[r2SCAN] Al3Ir2La2 [C2/m] (remark: metallic, and in good metals electrons carry most of the heat): ratio of bulk modulus to shear modulus = 2.47, speed of sound (longitudinal) = 4.36 km/s, transverse elastic wave velocity vt = 2.24 km/s, average acoustic velocity = 2.51 km/s, θD = 271 K, κL,min = 0.65 W/(m K)
[r2SCAN] ZnAu4MgSc2 [R-3m] (remark: metallic, and in good metals electrons carry most of the heat): ratio of bulk modulus to shear modulus = 4.37, speed of sound (longitudinal) = 3.63 km/s, transverse elastic wave velocity vt = 1.52 km/s, average acoustic velocity = 1.72 km/s, θD = 196 K, κL,min = 0.54 W/(m K)